Simulation summary

Task: estimate the DFT-PBE result for trigonal copper(I) gallium oxide (space group P3m1, No. 156) (at 6 GPa).
Answer: mean magnitude of the group velocity on the Fermi surface 1.125 10⁵ m/s

Task: estimate the DFT-PBEsol result for orthorhombic Co1 Fe1 Ni1 Pd1 (space group Pmmm, No. 47) (ε<sub>biax</sub> = -3% in the (100) plane) (remark: doubtful).
Answer: mean magnitude of the group velocity on the Fermi surface 3.368 10⁵ m/s

Q: What does revPBE give for SrInSi2 (space group P4/mmm) (at 0.5 GPa) (remark: doubtful)?
A: The mean magnitude of the group velocity on the Fermi surface is 7.245 10⁵ m/s.

Task: estimate the DFT-PBEsol result for trigonal Ag1 Au1 Pd1 Sn1 (space group P3m1, No. 156) (remark: doubtful).
Answer: mean magnitude of the group velocity on the Fermi surface 7.080 10⁵ m/s

Q: What does DFT-r2SCAN give for Te (space group C2/m)?
A: The mean magnitude of the group velocity on the Fermi surface is 5.779 10⁵ m/s.

Task: estimate the DFT-PBEsol result for tetragonal Al2 Co1 Ir1 (space group P4/mmm, No. 123) (remark: doubtful).
Answer: mean magnitude of the group velocity on the Fermi surface 3.765 10⁵ m/s

Task: estimate the SCAN result for trigonal Cu1 Ga1 O1 Se1 (space group P3m1, No. 156) (with the lattice vectors of CuGaOTe) (remark: doubtful).
Answer: mean magnitude of the group velocity on the Fermi surface 3.269 10⁵ m/s

Task: estimate the DFT-r2SCAN result for hexagonal niobium monoarsenide (space group P6<sub>3</sub>mc, No. 186).
Answer: mean magnitude of the group velocity on the Fermi surface 2.268 10⁵ m/s and structural energy difference relative to the I41md form 806.7 meV atom⁻¹

Q: What does LDA (VWN) give for CdSe (space group Fm-3m)?
A: The mean magnitude of the group velocity on the Fermi surface is 4.341 10⁵ m/s.

Task: estimate the DFT-r2SCAN result for GdIn (space group Pm-3m).
Answer: mean magnitude of the group velocity on the Fermi surface 5.200 10⁵ m/s and largest single-site spin moment (m<sub>max</sub>) 6.968 μ_B

Q: What does WC give for tetragonal S2 Sn1 Zn1 (space group P4/mmm, No. 123) (remark: doubtful)?
A: The mean magnitude of the group velocity on the Fermi surface is 7.810 10⁵ m/s.

Q: What does DFT-PBEsol give for hexagonal Ni1 Pt1 (space group P-6m2, No. 187) (with the lattice vectors of NiAg) (remark: doubtful)?
A: The mean magnitude of the group velocity on the Fermi surface is 2.393 10⁵ m/s.

Q: What does AM05 give for CrB-type CuZr (remark: doubtful)?
A: The mean magnitude of the group velocity on the Fermi surface is 2.466 10⁵ m/s.

Task: estimate the DFT-PBE result for AgCuAl2 (space group R3m) (+1% biaxial strain in the (11-20) plane) (remark: doubtful).
Answer: mean magnitude of the group velocity on the Fermi surface 8.125 10⁵ m/s

Q: What does revPBE give for MgGePBi (space group R3m) (at 4 GPa)?
A: The mean magnitude of the group velocity on the Fermi surface is 8.511 10⁵ m/s.

Task: estimate the DFT-PBEsol result for hexagonal Au1 Zn3 (space group P-6m2, No. 187) (remark: doubtful).
Answer: mean magnitude of the group velocity on the Fermi surface 11.54 10⁵ m/s